Computed values

| formula | symmetry | system | functional | remark | result |
|---|---|---|---|---|---|
| Ti-Zn-Ga compound TiZnGa$_2$ | P4/mmm | - | DFT (r2SCAN) | - | resistivity–mean free path product in the basal plane 14.61 10⁻¹⁶ Ω m²; ρλ product along [001] 14.17 10⁻¹⁶ Ω m² |
| Ti-Al compound Ti$_4$Al$_3$ | I4/mmm | - | DFT-PBEsol | - | volume 16.2 Å3/atom |
| macedonite (TiPbO$_3$) | - | +1% biaxial strain parallel to (110) | PET-MAD-S 1.6+D3(BJ) (machine-learned potential) | doubtful: it relaxed to a cell whose proportions differ from the given one's by over 8% | E$_{strain}$ 1.488 meV per atom; average in-plane stress (σ$_{xx}$ + σ$_{yy}$)/2 (tensile > 0) 1.870 GPa |
| lead cadmium tin selenide (PbCdSnSe$_3$) | P3m1 | fixed PbCdSnS$_3$ cell | PET-OMAD-S (machine-learned potential) | - | wavenumber of the lowest-lying optical phonon at the Brillouin zone centre (negative if imaginary) 67.48 cm-1 |
| Rb$_4$SSe | P4/mmm | (001)-plane biaxial strain: +1%, cell clamped out of plane | GAM | - | average in-plane stress (σ$_{xx}$ + σ$_{yy}$)/2 (tensile > 0) 0.345 GPa |
| Sc$_6$SiGeC$_2$ | Fm$\bar{3}$m | -0.8% biaxial strain parallel to (001) | DFT (LDA) | - | mean density of states in a window of roughly ±0.2 eV centred on E$_F$ 0.469 states/eV per atom |
| Ti-Al-Sn compound Ti$_2$AlSn | I$\bar{4}$m2 | - | PET-OMat-S (machine-learned potential) | - | wavenumber of the lowest-lying optical phonon at the Brillouin zone centre (negative if imaginary) 141.7 cm-1 |
| SrTlFCl$_2$ | P2$_1$/m | - | r2SCAN+rVV10 | - | first-shell ⟨d⟩ at the Sr site 2.294 Å |
| Bi$_2$SiO$_5$ | Cmc2$_1$ | sheared by +2.4% between the [001] and [010] axes | DFT-PBEsol | without LO-TO splitting | ω$_{max}$(Γ) 1007 cm-1 |
| CdCaOS | P6$_3$mc | - | hybrid DFT (HSE06) | without LO-TO splitting | ω$_{max}$(Γ) 558 cm-1 |
| scandium aluminum nitride (ScAlN$_2$) | P4/nmm | - | hybrid DFT (HSE06) | - | calculated lowest direct bandgap 1.281 eV |
| strontium lead telluride (SrPb$_5$Te$_6$) | C2/m | - | r2SCAN+SOC | - | calculated E$_g$ 0.60 eV |
| Ca-Y-Al compound Ca$_3$YAl$_8$ | P3m1 | - | vdW-DF-C09 | doubtful: it includes the strain energy of another functional's geometry | ΔH$_f$ -0.42 eV per atom |
| GaAlN2 | R3m | - | hybrid DFT (HSE06) | - | calculated lowest direct bandgap 4.078 eV |
| lanthanum scandium indium nitride (La$_2$Sc$_3$In$_2$N$_7$) | R3m | fixed Y$_2$Sc$_3$In$_2$N$_7$ cell | RS-DDH+SOC | - | calculated E$_g$ 1.05 eV |
| Ta5Fe | P4/mmm | - | DFT (LDA) | - | net spin moment 0.04 μ_B/atom |
| lithium yttrium arsenide (Li$_3$YAs$_2$) | P$\bar{3}$m1 | - | DFT-PBEsol | - | wavenumber of the lowest-lying optical phonon at the Brillouin zone centre (negative if imaginary) 128.9 cm-1 |
| BaPt3Cu2 | P6/mmm | - | TM | - | ΔH$_f$ -0.42 eV per atom |
| Al$_3$GaAs$_3$Sb | P3m1 | +2.4% biaxial strain parallel to (0001) | MS2 | - | E$_{strain}$ 13.05 meV per atom; average in-plane stress (σ$_{xx}$ + σ$_{yy}$)/2 (tensile > 0) 3.464 GPa |
| barium oxide (BaO$_3$) | Aea2 | - | DFT (r2SCAN) | - | ΔH$_f$ -1.52 eV per atom |
| aluminum vanadium oxide (AlVO$_4$) | Cmcm | - | r2SCAN+D3(BJ)-ATM | - | ΔH$_f$ -2.85 eV per atom |
| Sc$_3$Te$_2$Se | P$\bar{3}$m1 | under uniaxial strain of -3% in the [0001] direction | MACE-MPA-0 (machine-learned potential) | - | wavenumber of the lowest-lying optical phonon at the Brillouin zone centre (negative if imaginary) 83.88 cm-1 |
| cesium fluoride (CsF$_2$) | I4/mmm | - | PET-OMat-S (machine-learned potential) | doubtful: it relaxed to a cell whose proportions differ from the given one's by over 8% | volume 24.5 Å3/atom |
| Hf-Zr-Mo-Au compound HfZrMoAu | F$\bar{4}$3m | - | DFT (r2SCAN) | without LO-TO splitting | ω$_{max}$(Γ) 188 cm-1 |
| rubidium potassium iridium oxide (Rb$_2$KIrO$_6$) | Fm$\bar{3}$m | - | SevenNet-0 (machine-learned potential) | - | ΔH$_f$ -0.97 eV per atom |
| Cd$_2$K$_2$OSe$_2$ | C2/m | - | hybrid DFT (HSE06) | - | calculated lowest direct bandgap 2.301 eV |
| MgPt2In | Fm-3m | - | hybrid DFT (HSE06) | - | mean density of states in a window of roughly ±0.2 eV centred on E$_F$ 0.316 states/eV per atom; avg. Fermi velocity v$_F$ 11.18 10⁵ m/s |
| TaRhNiMn | I-4m2 | - | optB88-vdW | - | net spin moment 0.00 μ_B/atom |
| Ca-Fe-Al compound CaFe$_2$Al$_3$ | P4/mmm | - | hybrid DFT (HSE06) | - | c$_{13}$ 42.41 GPa; c$_{33}$ 133.3 GPa; c$_{44}$ 48.44 GPa; maximum local spin moment 2.771 Bohr magnetons; Poisson's ratio ν$_H$ in the Hill approximation 0.240; longitudinal sound velocity v$_l$ (polycrystalline) 5.971 km/s |
| TaPdCu4 | F-43m | - | PET-OMat-S (machine-learned potential) | - | wavenumber of the lowest-lying optical phonon at the Brillouin zone centre (negative if imaginary) 88.93 cm-1 |
| InAlGaB$_2$N$_5$ | Cm | - | GW (G0W0 from r2SCAN) | - | calculated lowest direct bandgap 3.310 eV |
| Zr3C2Si | P63/mmc | - | DFT (r2SCAN) | - | volume 15.2 Å3/atom |